DFT results

formula & space group & method & dE_g/dP [meV/GPa] & calculated dE_g/d ln V [eV] & calculated derivative of the smallest direct gap with respect to ln V [eV] & normalized volume derivative of the magnetic moment, (V/M)(dM/dV) & modulus of hydrostatic compression [GPa] \\
\hline
PbCrO(BO3) & Pnma & r2SCAN+U & -69.1 & 5.31 & 4.77 & 0.07 & 76.8 \\